Calculated properties

Formula & Symmetry & Case & Method & Remark & Result \\
\hline
Zr2Pd3NiAl2 & P3m1 & - & EAM (force field) & without LO-TO splitting & maximum zone-center phonon frequency (no LO-TO splitting) 275 1/cm \\
Ni6AuAg3InSn & P3m1 & - & r2SCAN & - & theoretical band gap E_g 0.00 eV \\
AuAsTe & C2/m & (100) surface, 11.9 Å film & v2-sregTM & doubtful & density of states within about 0.2 eV of the Fermi energy 0.411 states/eV per atom \\
La3Ag2Zn & No. 123 & (1 1 0) slab, 7.9 Å film & r2SCAN & - & surface energy σ 0.87 J/m^2 \\
SrTeF6 & No. 12 & (1 0 0) slab, 8.9 Å film & r2SCAN+D3(BJ)+SOC & - & E_vac − E_VBM 7.79 eV \\
Sr3Cr2O8 & No. 166 & neutral strontium vacancy (VSr) (10-fold site), 26-atom cell & r2SCAN & - & average outward displacement of the defect's nearest neighbors 0.046 Å; largest displacement magnitude among host-lattice atoms 0.159 Å \\
Ta4GaSe4S4 & No. 216 & - & r2SCAN+SOC & - & V/N 21.1 A^3/atom \\
YSc2N & No. 166 & (11-20) slab, 4.9 Å film & HSE06 & doubtful: it includes the strain energy of another functional's geometry & surface energy σ 1.27 J/m^2 \\